Simulation summary

| compound | space group | functional | free-carrier plasma frequency [eV] | rms band velocity at the Fermi level [×10⁵ m/s] | ρλ [×10⁻¹⁶ Ω m²] | plasma frequency along the direction where it is lowest [eV] | largest intraband plasma frequency [eV] | resistivity scaling figure of merit ρλ for the best axis [×10⁻¹⁶ Ω m²] |
|---|---|---|---|---|---|---|---|---|
| Er2Fe12P7 | Pm | r2SCAN | 1.29 | 1.29 | 41.7 | 1.10 | 1.38 | 36.0 |